Q: What does r2SCAN+rVV10 give for hydroxylated monoclinic HfO₂(1̄11) at 2.3 terminal and 2.3 bridging OH per 100 Å², after adsorbing 1.5 HCl per 100 Å² (surface unit cell of 1.31 nm²) (remark: from a provisional projection)?
A: The mean ICOHP in the starting surface of the hafnium–oxygen back bonds that remain intact, surface Hf subsequently bonded to 1 added Cl is -4.50 eV and the final-state average ICOHP of the unbroken back bonds to O of surface Hf atoms having 1 added Cl neighbours is -4.36 eV.